Computed values

compound	space group	method	result
CoDySi2	Cmcm, No. 63	DFT (r2SCAN)	field gradient Vzz (Co) -0.64 ×10²¹ V/m²; field gradient's asymmetry (Co) 0.32; quadrupole coupling size (Co) 6.50 MHz; highest NQR line (Co) 1.38 MHz
RbNaCaCl4	Imma	r²SCAN+rVV10	formation energy -2.41 eV per atom